Q: What does ωB97X-D3(BJ) give for the transition state of the gas-phase ligand exchange Cu(iPr-amd) + SiCl4 → CuCl + SiCl3N(C(CH3)(NCH(CH3)2))(CH(CH3)2) (singlet path; iPr-amd: N,N'-diisopropylacetamidinate)?
A: The length of the forming Si–N bond is 2.76 Å and the BO_Mayer(Si–N) of the forming bond is 0.17.

Q: What does B3LYP-D4/C-PCM give for transition state 2 of the aqueous SiF3-NHSiH3 + H3PO4 reaction (Si-N cleavage, silicon nitride cluster model) (6 further explicit waters, etchant at 1 mol/L, associative path; at this point: H transfer)?
A: The Si–N_LG distance (LG: leaving group) is 1.791 Å and the abs(ν_imag) is 965 cm^-1.

Task: estimate the B3LYP-D4/C-PCM result for the first transition state (TS1) of aqueous Si–N bond cleavage by H2O, assisted by H3PO4, in the Si(OH)3-NHSiF3 cluster model of silicon nitride (3 further explicit waters, etchant at 1 mol/L, associative path; at this point: Si-O forms and H transfer).
Answer: Si–N_LG distance (LG: leaving group) 1.897 Å, abs(ν_imag) 920 cm^-1, length of the forming Si–O bond 1.911 Å and attack angle relative to the bond to the leaving group 177 deg

Q: What does B3LYP-D4/C-PCM give for the second intermediate in the aqueous cleavage of the Si-N bond of SiF3-NHSi(OH)3 (a cluster model of silicon nitride) by water (3 further explicit waters, in pure water, associative path; at this point: adduct)?
A: The Si–N_LG distance (LG: leaving group) is 1.726 Å, the silicon–oxygen distance in the new bond is 1.698 Å and the angle between the newly formed bond and the leaving-group bond is 123 deg.

Q: What does B3LYP-D4/C-PCM give for the fourth transition state in the aqueous cleavage of the Si-N bond of Si(OH)3-NHSiH3 (a cluster model of silicon nitride) by F⁻ (4 further explicit waters, etchant at 1 mol/L, associative path; at this point: Si-N breaks)?
A: The Si–N_LG distance (LG: leaving group) is 2.370 Å and the abs(ν_imag) is 180 cm^-1.

Q: What does B3LYP-D4/C-PCM give for the second intermediate in the aqueous cleavage of the Si-N bond of Si(NHSiH3)2F-NHSiH3 (a cluster model of silicon nitride) by water (helped by acetic acid) (3 further explicit waters, etchant at 1 mol/L, associative path; at this point: adduct)?
A: The Si–N_LG distance (LG: leaving group) is 1.859 Å, the silicon–oxygen distance in the new bond is 1.851 Å and the angle between the newly formed bond and the leaving-group bond is 89 deg.

Q: What does B3LYP-D4/C-PCM give for TS1 of Si-N scission by HF(aq) (silicon nitride modeled as the cluster SiF3-NHSi(NH2)3) (3 further explicit waters, etchant at 1 mol/L, associative path; at this point: Si-F forms)?
A: The Si–N_LG distance (LG: leaving group) is 1.675 Å, the abs(ν_imag) is 73 cm^-1, the length of the forming Si–F bond is 2.788 Å and the attack angle relative to the bond to the leaving group is 83 deg.

Task: estimate the B3LYP-D4/C-PCM result for the third transition state in the aqueous cleavage of the Si-N bond of SiF2-NH in the ring SiF2NH(SiH2NH)2 (a cluster model of silicon nitride) by water (helped by H3PO4) (3 further explicit waters, etchant at 1 mol/L, associative path; at this point: Si-O forms).
Answer: Si–N_LG distance (LG: leaving group) 1.739 Å, abs(ν_imag) 74 cm^-1, length of the forming Si–O bond 2.938 Å and attack angle relative to the bond to the leaving group 169 deg

Q: What does B3LYP-D4/C-PCM give for the first intermediate along the reaction coordinate for breaking the Si-N bond of SiF3-NHSiF3 (a cluster representing silicon nitride) with OH⁻ in aqueous medium (3 further explicit waters, etchant at 1 mol/L, associative path; at this point: adduct)?
A: The Si–N_LG distance (LG: leaving group) is 1.751 Å, the silicon–oxygen distance in the new bond is 1.663 Å and the angle between the newly formed bond and the leaving-group bond is 123 deg.